Computed values

r2SCAN meta-GGA predicts that Mg substituting for Sn in PtCuZn3Sn2 [P63/mmc] (1 in 12) (remark: doubtful) has a substitution energy of -0.89 eV.
HSE12s gives the (11-20) BaSrPtGe surface [R3m] (d_slab = 4.4 Å) a work function of 2.77 eV.
DFT (PBEsol) predicts that FeCoGa [I4mm] has a longitudinal speed of sound in a polycrystal of 5.332 km/s, a transverse speed of sound in a polycrystal of 2.619 km/s and an elastic Debye temperature of 387.6 K.
r2SCAN meta-GGA gives the (11-20) LiCaGaF6 surface [P312] (d_slab = 5.1 Å) a surface energy of 0.76 J/m2.
DFT (PBEsol) gives NaTl2MnCl6 [I4/m] a largest spin moment on one atom of 3.518 μB.
HSE06 hybrid DFT predicts that BaSn2O3 [C2/c] has a shortest distance between two atoms of 2.042 Å.
r2SCAN meta-GGA gives Sr3CaZr4O12 [P-42m] (remark: doubtful: the cell and its end members may not have kept one structure) an energy of mixing from SrZrO3 and CaZrO3 in the I4/mcm structure of 2.696 meV/atom.
HSE06 hybrid DFT gives the (110) surface of CoNi3Cu2 [P4mm] (7.0 Å film) (remark: doubtful: the cells may be in different spin or electronic states, so their differences needn't come from the stated change) a largest spin moment on one atom of 2.172 μB.
DFT (PBEsol) gives the (11-20) surface of iron carbodiimide (FeCN2) [P6_3/mmc] (d_slab = 6.1 Å) (remark: not the ground state) a density of states within about 0.2 eV of the Fermi level of 0.470 states/eV per atom, a spin polarisation near the Fermi level of -28.66 % and a largest spin moment on one atom of 2.533 μB.
r2SCAN meta-GGA gives the (001) surface of Pd8GaTe2 [P-1] (12.7 Å film) (remark: doubtful: the cells may differ in a second way, such as a distortion that only some of them made, so their differences needn't come from the stated change) a work function of 4.70 eV.
MACE-MPA-0 (machine-learned potential) predicts that In3Ga2PSb4 [R3m] has an elastic constant C44 of 17.48 GPa, a Poisson's ratio (Hill average) of 0.303, a Vickers hardness (empirical estimate) of 3.078 GPa, a longitudinal speed of sound in a polycrystal of 3.716 km/s, a transverse speed of sound in a polycrystal of 1.974 km/s and an elastic Debye temperature of 207.3 K.
HSE06 hybrid DFT predicts that KRbGeI4 [Cmcm] has a density of 3.728 g/cm³, a mean distance to the nearest neighbour of 3.140 Å, a lattice constant a of 8.293 Å, a lattice constant b of 18.25 Å, a lattice constant c of 8.296 Å and a mean distance from Rb to its 9 nearest neighbours of 3.983 Å.